| crystal | symmetry | system | method | result |
|---|---|---|---|---|
| Pt2Sc3Mg | Pmc2_1 | - | r2SCAN | a 4.420 Å; lattice parameter b 8.147 Å; lattice parameter c 6.670 Å |
| Pt3FeY2Si4 | C222 | Ga-for-Si substitution (Ga_Si) (site 1 of 3), 1 in 12 | r2SCAN | a 5.745 Å; lattice parameter b 5.747 Å; lattice parameter c 10.05 Å; average nearest-neighbor distance at the 4-coordinate dopant site 2.500 Å; atomic volume change ΔΩ/Ω0 0.473 % |